Computed values

crystal, method, remark, electronic contribution to the dielectric constant, static dielectric constant (electronic + ionic)
85.2In2O3–14.8HfO2 glass (mol%), r2SCAN+rVV10, a learned potential made the glass, 4.48, 16.8
60Ta2O5–23Nb2O5–17La2O3 glass (mol%), r2SCAN+rVV10, a learned potential made the glass, 4.22, 21.3
26.7Nb2O5–26La2O3–47.3ZrO2 glass (mol%), r2SCAN+rVV10, a learned potential made the glass, 4.48, 26.1
62.8SiO2–16.3Al2O3–20.9GeO2 glass (mol%), r2SCAN+rVV10, a learned potential made the glass, 2.37, 4.94
amorphous In68Ge19Zn13 oxide, r2SCAN+rVV10, a learned potential made the glass, 4.23, 15.2
amorphous Hf62Zr38 oxynitride with 47% N, r2SCAN+rVV10, a learned potential made the glass, 6.23, 27.2
SiO0.511N0.992 glass, r2SCAN+rVV10, a learned potential made the glass, 3.49, 7.13
amorphous Si oxynitride with 5% N, r2SCAN+rVV10, a learned potential made the glass; the cells have voids, 2.20, 3.93
31.5Al2O3–29.8La2O3–38.7MgO glass (mol%), r2SCAN+rVV10, a learned potential made the glass, 3.43, 15.5
amorphous Hf90La5Ta5 oxide, r2SCAN+rVV10, a learned potential made the glass, 4.31, 19.4
amorphous Zn62W20Ge18 oxide, r2SCAN+rVV10, a learned potential made the glass, 3.77, 12.4
As20In8Se46Te26 glass, r2SCAN+rVV10, a learned potential made the glass, 10.8, 20.1
89HfO2–4.7Lu2O3–6.3SrO glass (mol%), r2SCAN+rVV10, a learned potential made the glass, 4.23, 19.4
amorphous Ge17In12Te71, r2SCAN+rVV10, a learned potential made the glass, 16.1, 38.2
82.4HfO2–17.6Y2O3 glass (mol%), r2SCAN+rVV10, a learned potential made the glass, 4.25, 20.1
Si0.66Ca0.34O1.492N0.112 glass, r2SCAN+rVV10, a learned potential made the glass, 2.62, 7.57
amorphous Zr51Bi49 oxide, r2SCAN+rVV10, a learned potential made the glass, 4.88, 28.0
37Ta2O5–13.7SiO2–49.3TeO2 glass (mol%), r2SCAN+rVV10, a learned potential made the glass, 4.13, 17.3
amorphous N52Si48 at 2.539 g/cm³, r2SCAN+rVV10, a learned potential made the glass, 4.99, 9.11
Si0.78La0.16B0.06O0.868N0.682 glass, r2SCAN+rVV10, a learned potential made the glass, 3.37, 9.23
34.5SiO2–14.9Ga2O3–28.7ZnO–21.8WO3 glass (mol%), r2SCAN+rVV10, a learned potential made the glass, 3.03, 8.35
40.3Al2O3–56.1ZrO2–3.6Ta2O5 glass (mol%), r2SCAN+rVV10, a learned potential made the glass, 3.75, 15.1
amorphous Ta54Ti36Hf10 oxide, r2SCAN+rVV10, a learned potential made the glass, 4.71, 23.2
Si0.91Zr0.09O0.8N0.8 glass, r2SCAN+rVV10, a learned potential made the glass, 3.32, 7.33